Crystal; Symmetry; System; Theory; Remark; Result
low-density a-InGaZnO4 model with ρ = 4.75 g·cm⁻³; -; "Zn atom (bonded to 4 O; to 5 O without the defect; 2.50 Å from the defect) at an O vacancy holding two H (charge 0; as two H on metals; the missing O was bonded to 2 In, 1 Ga and 1 Zn; nearest metals In at 2.0 Å, Ga at 2.3 Å, In at 2.5 Å, Zn at 2.5 Å and Zn at 3.4 Å)"; r2SCAN; "not checked against measurements; a learned potential made the glass; with the core hole its sign may differ"; "initial-state Zn 1s core-level binding energy shift relative to the Zn average in the defect-free film 0.72 eV; Zn 1s binding energy shift without final-state effects, relative to the same atom in the absence of the defect 0.66 eV"
amorphous Ga-Zn mixed oxide with a molar Ga-to-Zn ratio of 2:1; -; "Ga atom (bonded to 4 O; 3.78 Å from the defect) (the higher in coupling of 2 such) at an O vacancy (charge 0; the missing O was bonded to 3 Ga; nearest metals Ga at 1.4 Å, Ga at 1.6 Å, Ga at 2.3 Å, Zn at 3.2 Å and Ga at 3.3 Å)"; HSE06 on r²SCAN geometries; "such values missed their lab check; a learned potential made the glass"; quadrupole interaction constant C_Q of the ⁷¹Ga nucleus 21.9 MHz
clean Ru(0001); -; "bis(ethylcyclopentadienyl)ruthenium adsorbed on a full inhibitor layer of 1-hexyne (bound by BuCCH → C6H9* + ½ H2; 6.3 per nm²), less one molecule per cell,, 1.57 nm² periodic slab, gas held at 10 Pa"; transition-state theory on optB88-vdW//r²SCAN+rVV10; "not checked against measurements; with estimated vibrations"; common logarithm of the fraction of sites occupied by the intact molecule at equilibrium at 250 °C, disregarding reactions -7.3
wurtzite ZnO; P6_3mc, #186; Rh_{Zn}, spin magnetic moments of 1 and 2 μB in charge states +2 and +1, respectively; r²SCAN + one-dimensional multiphonon theory with HSE06 coupling; "from an extrapolated curve; other routes probably dominate; such values missed their lab check badly, and real capture can be far faster"; direct multiphonon electron capture cross-section at 300 K, charge state +2 1.7e-14 cm²
zinc blende Si0.5Ge0.5; -; B_{Si}–v_{Ge} center, ordered alloy, total magnetic moment 0 μB for q = -1 and 1 μB for q = -2; HSE06; "the same atoms are lower as another defect; the spin is unsure; the pair isn't bound at some charges"; "(-/2-) defect level above the top of the valence band 0.99 eV; (-/2-) defect level below the bottom of the conduction band 0.10 eV"
gas-phase negative ion formation via e⁻ + TeHBr → TeBr⁻ + H; -; -; PBE0-D3(BJ)//ωB97X-D3(BJ); not checked against measurements; 0 K thermochemical threshold energy 0.20 eV
the gas-phase dissociative electron attachment e⁻ + PH2(CF3) → PH(CF3) + H⁻; -; -; PBE0-D3(BJ)//ωB97X-D3(BJ); not checked against measurements; 0 K thermochemical threshold energy 2.79 eV
isolated neutral N–Hf atom pair; -; state: lowest found, energy reference: free atoms; scalar-relativistic ωB97M-V; "not checked against measurements; lacks spin-orbit coupling, which matters here"; "two-body interaction energy at 1.4 Å separation -1.512 eV; two-body interaction energy at 1.5 Å separation -3.838 eV"
Si-I; -; Al_{i}, spin magnetic moments of 1 and 0 μB in charge states +2 and +1, respectively; r²SCAN + one-dimensional multiphonon theory with HSE06 coupling; "one charge would lose its carrier to a band; other routes probably dominate; such values missed their lab check badly, and real capture can be far faster"; direct nonradiative multiphonon hole capture cross section at T = 300 K, initial charge state +1 7.1e-22 cm²
a-Ga2O3; -; "O atom (bonded to 3 Ga; 3.90 Å from the defect) at an O vacancy holding one H (charge +1; as H on metal; the missing O was bonded to 3 Ga; nearest metals Ga at 1.8 Å, Ga at 2.0 Å, Ga at 2.3 Å, Ga at 3.1 Å and Ga at 3.2 Å)"; HSE06 on r²SCAN geometries; "such values missed their lab check; a learned potential made the glass"; ¹⁷O quadrupole coupling constant (C_Q) 4.64 MHz
cubic Sc2O3; Ia-3, #206; v_{O}–v_{O} center, most favourable atomic arrangement for each defect charge; r2SCAN; not checked against measurements; "relaxation volume in charge state +1 with the Fermi level at the valence band maximum 0.9 Å³; charge-state +1 relaxation volume, Fermi level pinned to the conduction band edge 2.2 Å³"
TS of the ligand exchange SiBr4(g) + AlH(CH3)2(g) → SiHBr3(g) + Al(CH3)2Br(g); -; reaction step 2 of 2 on the singlet potential energy surface; ωB97X-D3(BJ); -; "d(Al–Br) for the bond formed by the reaction 2.39 Å; Mayer bond order of the Al–Br bond formed in the reaction 0.69"
m-ZrO2; -; Re_{Zr}, most favourable atomic arrangement for each defect charge; r2SCAN; not checked against measurements; "(2+/+) defect level above the top of the valence band 1.46 eV; shift per unit pressure of the (+2/+1) defect level measured from the valence band edge, E_T − E_V 1 meV/GPa; pressure coefficient of the depth of the (+2/+1) charge transition level below the conduction band edge 0 meV/GPa"
amorphous In-Ga-Zn oxide (In:Ga:Zn = 3:1:2); -; O atom (bonded to 1 In, 1 Ga and 2 Zn at 1.87 to 2.15 Å), defect-free, quenched sample 1; LAK on r²SCAN geometries; "such values missed their lab check; a learned potential made the glass"; ¹⁷O quadrupole coupling constant (C_Q) 2.66 MHz
alpha-Al2O3; R-3c, #167; F_{O}–v_{O} center, charge 0, spin 1/2, about C1 symmetry, nucleus: O with 4 Al at 1.84 to 1.98 Å, 3.79 Å from the atom with the most spin; PBEsol on HSE06 geometries; -; "¹⁷O A_iso -32.1 MHz; axial component of the ¹⁷O hyperfine tensor, (A∥ − A_iso)/2 -2.75 MHz; ¹⁷O C_Q 2.29 MHz; spin density integrated over the atom's Voronoi cell 0.021 electrons"
clean (100)-oriented TiN surface; -; "reaction [C2H3O2]* + WF6 → F* + [C2H3O2]WF5* at a full inhibitor layer of acetic acid (bound by AcOH → C2H3O2* + ½ H2; 5.6 per nm²), less one molecule per cell,, 1.78 nm² periodic slab, gas held at 10 Pa"; transition-state theory on optB88-vdW//r²SCAN+rVV10; "not checked against measurements; from a constrained structure, not a true saddle; with estimated vibrations"; "Arrhenius activation energy for reaction from the adsorbed state (400 °C) 1.99 eV; log10 of the first-order rate constant for reaction of the adsorbed species, in s⁻¹, at 400 °C -1.7; log10 of the one-way (forward) rate per site in s⁻¹ at 400 °C, with no reverse reaction -1.7"